Computed values

Task: estimate the rev-vdW-DF2//r²SCAN+rVV10 result for the reaction [C4H9S]* + AlCl3 → Cl* + [C4H9S]AlCl2* at a full inhibitor layer of butanethiol (bound by BuSH → C4H9S* + ½ H2; 5.7 per nm²), less one molecule per cell, on pristine Ru(0001) (lateral cell area: 1.57 nm²) (remark: not checked against measurements; a higher saddle may lie on the way; an unconfirmed saddle).
Answer: transition-state energy relative to the separated reactants -1.35 eV and reaction barrier from the adsorbed state 0.67 eV

Task: estimate the r2SCAN meta-GGA result for the CsCl-type RuAl(110) / about 5 Å of melt-quenched TaN / CsCl-type RuAl(110) junction (mean of 3 small samples, listed from the bottom up, close-packed rows parallel) (remark: this method missed its lab check; a learned potential made the glass; the film has reacted with the leads; it has moments that may be an artifact).
Answer: rigid work of separation at the weakest rigid cut 4.23 J m⁻² and relaxed work of separation at the weakest unrelaxed cut 2.91 J m⁻²

Task: estimate the scalar-relativistic r²SCAN result for an isolated neutral Ar–Zn atom pair (lowest-lying state found, unrestricted orbitals).
Answer: expectation value of S² at a separation of 1.8 Å 0.00, expectation value of S² at a separation of 2 Å 0.00, expectation value of S² at a separation of 2.2 Å 0.00, expectation value of S² at a separation of 2.4 Å 0.00, expectation value of S² at a separation of 2.6 Å 0.00 and expectation value of S² at a separation of 2.8 Å 0.00

Task: estimate the HSE06-D3(BJ)//r²SCAN+rVV10 result for the reaction N-H* + MoOCl4 → N-MoOCl3* + HCl on AlN(0001) with three NH₂ and one NH₃ per four surface Al atoms (lateral cell area: 1.00 nm²) (remark: not checked against measurements; other bonds change too; the adsorbed by-product has given its proton to another atom; the polar slab has an unscreened field).
Answer: energy of the adsorbed products relative to the separated reactants -1.63 eV and energy cost of desorbing the volatile by-product 0.57 eV

Task: estimate the a collision-limit estimate on r²SCAN-D4//PBE0-D3(BJ) with Lindemann falloff result for the gas-phase reaction BH2OC(CF3)(CHC(CF3)(O)) → BHOC(CF3)(CHC(CF3)(O)) + H (remark: not checked against measurements).
Answer: log10 of an upper bound on the rate constant in s⁻¹ at 300 °C, in 100 Pa of N₂ -0.1

Q: What does r²SCAN+rVV10//rev-vdW-DF2 give for HCHO(ads) → HCO(ads) + H(ads) on CoAl(110) with mixed Al/Co termination (remark: not checked against measurements; the slab's lower magnetic state isn't used)?
A: The ΔrE for separately adsorbed species is -0.49 eV.

Q: What does HSE06 hybrid DFT give for a silicon-on-hafnium antisite defect in tetragonal HfSiO₄ [I4₁/amd] (charge -1, spin 1/2, about C1 symmetry, nucleus: O with 2 Si at 1.65 to 1.75 Å and 1 Hf at 2.35 Å, 1.75 Å from the atom with the most spin)?
A: The ¹⁷O isotropic hyperfine coupling constant is -78.2 MHz, the ¹⁷O dipolar hyperfine coupling T (A∥ = a_iso + 2T) is -7.68 MHz, the nuclear quadrupole coupling constant of ¹⁷O is -5.03 MHz, the η is 0.69, the Voronoi atomic spin population ρ is 0.049 electrons and the Ns↑ − Ns↓ in the atom's PAW sphere is 0.009 electrons.

Task: estimate the GGA-PBEsol result for Rh (fcc) sigma-3 (112)[11̄0] symmetric tilt grain boundary containing Sn (1 solute atom per 0.71 nm²) (remark: the same calculation in r2SCAN missed its lab check).
Answer: segregation energy at the most stable site, relative to a substitutional site in bulk Rh (negative = favorable segregation) -0.38 eV